{"formula": "F-terminated α-Al2O3(0001) with a bridging F coverage of 15.3 nm⁻²", "case": "surface Al atom (bonded to 2 F and 3 O; 1.1 Å below the adsorbate-free surface's top heavy atom) beside reacted CH2 (turned into CH2F (with F from the slab, on Al)), surface coverage 0.73 nm⁻²", "xc": "r2SCAN+rVV10", "remark": "other products may be lower", "distance from Al to its nearest bonded F neighbour [Å]": 1.82, "maximum Al–F bond length [Å]": 1.86, "distance from Al to its nearest bonded O neighbour [Å]": 1.86, "maximum Al–O bond length [Å]": 1.89}